compound & symmetry & system & functional & remark & A$_{iso}$(¹²¹Sb) [MHz] & axial component (A∥ − A$_{iso}$)/2 of the antimony-121 hyperfine tensor [MHz] \\
\hline
diamond cubic Si & Fd-3m & Sb on Si's site next to interstitial C, charge +2, spin 1/2, about Cs symmetry, nucleus: Sb with 4 Si at 2.57 to 2.68 Å, part of the defect, 3.86 Å from the atom with the most spin & HSE06 & the isotropic part lacks core polarization & -17.5 & 0.79 \\